DFT results

crystal  case  theory  remark  shortest bond from adsorbate Ir to surface Ir [angstrom]  nearest-neighbour C_ads–Ir_surf distance [angstrom]  longest C-C bond length in the adsorbate [angstrom]  r_max(Ir–C), adsorbate-internal bonds [angstrom]
Ir(EtCp)(chd) adsorbed on Ir(211) precovered with 5.5 H per nm²  1.82 nm² cell, chd: 1,3-cyclohexadiene  rev-vdW-DF2  an adsorbate's ring lies on the surface, and has nearly left its metal  2.64  2.12  1.53  2.27